r2SCAN+rVV10 run on adsorbed Ta monomer on compressively strained Pt(111) (3%, biaxial) (remark: this method missed its lab check on metal adatoms; the program warned about an electronic state) finished: adsorption energy from the free atom (negative if bound) = -7.933 eV
HSE06+D3(BJ)//r2SCAN+rVV10 run on adsorbed Sn monomer on the p(2×2) buckled-dimer phase of clean Si(100) (remark: the same calculation in r2SCAN+rVV10 missed its lab check on metal adatoms; D3's coefficients switch near this geometry) finished: adsorption energy from the free atom (negative if bound) = -3.474 eV